Calculated properties

r2SCAN+rVV10 gives tetragonal Hf0.5Zr0.5O2 (P42/nmc) (εxx = εyy = +1% referred to the polar phase's (101) plane, this phase's own lowest-energy orientation, one SQS realization, Hf16Zr16O64) a cell volume per cation of 33.52 Å3 and a (σxx + σyy)/2 with z along the plane normal, tensile positive of 2.0 GPa. r2SCAN+rVV10 predicts that the reaction BuCN → C5H8N* + H* (by C-H scission; BuCN = pentanenitrile) on clean Mo(110) (lateral cell area: 1.12 nm²) has a Bader partial charge on the reacting Mo atom in the transition-state structure of 0.27 e, a Bader partial charge on the reacting C atom in the transition-state structure of -0.21 e and a Bader partial charge on the reacting H atom in the transition-state structure of -0.23 e. LDA predicts that Sr-substituted polar orthorhombic Hf0.5Zr0.5O2 with Sr on 6.25% of cation sites and 3.12% of the O sites vacant to compensate it ((111) film, 0% biaxial strain, Hf15Zr15Sr2O62 SQS cell, single domain, axis 1 = long axis, axis 3 ∥ P (fluorite reference)) (remark: not checked against measurements) has an effective piezoelectric coefficient d33,f of a clamped film along the film normal of -2.78 pm/V. r2SCAN gives an O atom (bonded to 2 In and 1 Zn; 3.20 Å from the defect) at an O vacancy holding one H (charge -1; as H on metal; the missing O was bonded to 2 In and 1 Ga; nearest metals Ga at 1.9 Å, In at 2.0 Å, In at 3.1 Å, Zn at 3.1 Å and In at 3.8 Å) in low-density non-crystalline InGaZnO4 (mass density 4.75 g/cm³) (remark: not checked against measurements; a learned potential made the glass; it may ionize in a larger cell; metals trap two of the electrons, and in HSE06 such forms are almost never as stable as charge +1; without the cell's charged background, about 0.2 eV higher per unit of positive charge; with the core hole its sign may differ) an initial-state O 1s binding energy relative to the average for oxygen in the defect-free film of -0.13 eV and an initial-state O 1s core-level binding energy shift relative to the same atom in the defect-free structure of 0.25 eV. RPBE//r2SCAN+rVV10 predicts that the reaction SiH2* → SiH* + H* (decomposition of an adsorbed fragment; the group's H moves to a surface Si atom that is bonded to its site) bridging neighbouring atoms of two dimers in one row (Si and Si) on otherwise clean (2×1)-Si(001) with a lone Ge atom right below the active site (2.36 nm² slab cell) (remark: not checked against measurements) has an energy of reaction to the product, lowest-energy site found of -0.48 eV. transition-state theory on optB88-vdW//r2SCAN+rVV10 predicts that (benzene)(1,3-cyclohexadiene)ruthenium adsorbed on a full inhibitor layer of acetylacetone (enol) (bound by Hacac → C5H7O2* + ½ H2; 3.4 per nm²) on bare TiN(100) (1.78 nm² cell, gas at 10 Pa) (remark: not checked against measurements; its electronic state is in doubt; with estimated vibrations) has a log10 θeq of the intact molecule at 250 °C, neglecting reactions of -7.6. HSE06 predicts that interstitial Li in alpha-quartz SiO2 (P3221) (remark: a lower state may be missing; this method missed its lab check on levels) has an emission bandwidth at room temperature for hole capture by a center of charge 0 of 1.19 eV. PBEsol predicts that wurtzite AlN with Ga on 4.17% of the cation sites and Lu on 4.17% of the cation sites (stress-free, one quasi-random Al44Ga2Lu2N48 cell) (remark: not checked against measurements) has an a-axis lattice constant of 3.141 Å and a unit-cell edge c of 5.014 Å.